{"compound": "one HF molecule on free-standing graphene with a 10-atom vacancy cluster (two fused rings) edged by 8 C-H groups (one H per rim carbon)", "system": "in the van der Waals well", "method": "r2SCAN+rVV10", "shortest interatomic distance between the molecule's fluorine and the sheet's hydrogen [Å]": 2.49, "F-H bond length in the molecule [Å]": 0.938, "maximum displacement magnitude u_max among sheet atoms [Å]": 0.73, "magnetic moment from the integrated net spin density [μB]": 0.00}